Computed values

- Ge1 W1 Zr1 (Pnma), (001) surface, 12.4 Å thick film: DFT-r2SCAN surface energy 2.33 J/m²
- La1 O4 Y1 (Cm), (010) surface, 5.9 Å thick film: DFT-HSE06 surface energy 1.11 J/m²
- Sr2GdO4 (Pbam), (010) surface, 15.1 Å film: DFT-PBEsol surface energy 0.96 J/m²
- BaCu2HfSe4 (I222), (001) surface, 12.7 Å film: DFT-r2SCAN surface energy 0.23 J/m²